Crystal, System, Method, Remark, Result
amorphous In-Ga-Zn-O (In:Ga:Zn = 2:3:1), "Ga atom (bonded to 4 O at 1.84 to 1.90 Å) (the higher in coupling of 2 such), defect-free, quenched sample 6", LAK on r2SCAN geometries, such values missed their lab check; a learned potential made the glass, ⁷¹Ga quadrupole coupling constant (C_Q) 14.0 MHz
amorphous ternary oxide containing gallium and zinc in a mole ratio of 5 to 1, "Ga atom (bonded to 4 O at 1.79 to 1.91 Å), defect-free, quenched sample 3", LAK on r2SCAN geometries, such values missed their lab check; a learned potential made the glass, ⁷¹Ga quadrupole coupling constant (C_Q) -23.7 MHz
amorphous ternary oxide containing gallium and zinc in a mole ratio of 2 to 1, "Ga atom (bonded to 5 O; to 4 O without the defect; 3.91 Å from the defect) at interstitial H (charge -1; as a hydroxyl; nearest metals Ga at 2.4 Å, Zn at 2.5 Å, Ga at 2.7 Å, Zn at 2.8 Å and Ga at 2.9 Å)", DFT (r2SCAN), such values missed their lab check; a learned potential made the glass; metals trap two of the electrons; includes a lasting rearrangement of the glass, ⁷¹Ga quadrupole coupling constant (C_Q) 12.1 MHz; quadrupolar asymmetry 0.32
amorphous In-Ga-Zn oxide (In:Ga:Zn = 3:2:1), "Ga atom (bonded to 4 O at 1.84 to 1.96 Å), defect-free, quenched sample 6", r2SCAN with semicore states, such values missed their lab check; a learned potential made the glass, ⁷¹Ga quadrupole coupling constant (C_Q) -22.8 MHz
amorphous ternary oxide containing indium and gallium in a mole ratio of 1 to 2, "Ga atom (bonded to 5 O; 2.72 Å from the defect) at an O vacancy holding two H (charge +2; as one H on metal and a hydroxyl; the missing O was bonded to 2 In and 1 Ga; nearest metals Ga at 1.9 Å, In at 2.3 Å, In at 2.4 Å, In at 3.4 Å and Ga at 3.5 Å)", LAK on r2SCAN geometries, such values missed their lab check; a learned potential made the glass; includes a lasting rearrangement of the glass, ⁷¹Ga quadrupole coupling constant (C_Q) 25.0 MHz
glassy Ga2O3, "Ga atom (bonded to 5 O; 2.92 Å from the defect) at interstitial H (charge -1; as a hydroxyl; nearest metals Ga at 2.5 Å, Ga at 2.6 Å, Ga at 2.9 Å, Ga at 3.2 Å and Ga at 3.2 Å)", DFT (r2SCAN), such values missed their lab check; a learned potential made the glass; it may ionize in a larger cell; metals trap two of the electrons, ⁷¹Ga quadrupole coupling constant (C_Q) 26.1 MHz; quadrupolar asymmetry 0.41
amorphous ternary oxide containing gallium and zinc in a mole ratio of 1 to 1, "Ga atom (bonded to 4 O at 1.83 to 1.88 Å) (the higher in coupling of 2 such), defect-free, quenched sample 3", LAK on r2SCAN geometries, such values missed their lab check; a learned potential made the glass, ⁷¹Ga quadrupole coupling constant (C_Q) 12.2 MHz
amorphous In-Ga-Zn-O (In:Ga:Zn = 1:4:1), "Ga atom (bonded to 5 O; 3.90 Å from the defect) at interstitial H (charge -1; as H on metal; nearest metals Ga at 1.6 Å, Ga at 1.6 Å, Ga at 2.5 Å, Ga at 3.1 Å and Ga at 3.3 Å)", HSE06 on r2SCAN geometries, such values missed their lab check; a learned potential made the glass; usually not the lowest form at this charge; includes a lasting rearrangement of the glass, ⁷¹Ga quadrupole coupling constant (C_Q) 6.1 MHz
amorphous In-Ga-Zn-O (In:Ga:Zn = 1:3:2), "Ga atom (bonded to 4 O; 3.94 Å from the defect) at an O vacancy holding one H (charge +1; as H on metal; the missing O was bonded to 2 In and 1 Ga; nearest metals In at 1.9 Å, In at 2.1 Å, Ga at 2.8 Å, Zn at 3.3 Å and Ga at 3.4 Å)", HSE06 on r2SCAN geometries, such values missed their lab check; a learned potential made the glass, ⁷¹Ga quadrupole coupling constant (C_Q) 17.4 MHz
amorphous ternary oxide containing indium and gallium in a mole ratio of 2 to 1, "Ga atom (bonded to 5 O at 1.85 to 2.13 Å), defect-free, quenched sample 4", LAK on r2SCAN geometries, such values missed their lab check; a learned potential made the glass, ⁷¹Ga quadrupole coupling constant (C_Q) -13.5 MHz
amorphous In-Ga-Zn-O (In:Ga:Zn = 1:2:1), "Ga atom (bonded to 5 O; 4.00 Å from the defect) at an O vacancy with one H 2.4 Å away (charge -1; as H on metal; the missing O was bonded to 3 Ga; the metals nearest to the vacant site are Ga at 1.4 Å, Zn at 2.0 Å, Ga at 2.3 Å, Zn at 3.0 Å and Ga at 3.2 Å)", HSE06 on r2SCAN geometries, "such values missed their lab check; a learned potential made the glass; metals trap two of the electrons, and in HSE06 such forms are almost never as stable as charge +1", ⁷¹Ga quadrupole coupling constant (C_Q) -27.6 MHz
amorphous ternary oxide containing indium and gallium in a mole ratio of 1 to 5, "Ga atom (bonded to 4 O at 1.82 to 1.94 Å), defect-free, quenched sample 8", LAK on r2SCAN geometries, such values missed their lab check; a learned potential made the glass, ⁷¹Ga quadrupole coupling constant (C_Q) 15.4 MHz
amorphous ternary oxide containing indium and gallium in a mole ratio of 1 to 1, "Ga atom (bonded to 4 O at 1.85 to 1.91 Å), defect-free, quenched sample 7", LAK on r2SCAN geometries, such values missed their lab check; a learned potential made the glass, ⁷¹Ga quadrupole coupling constant (C_Q) 32.8 MHz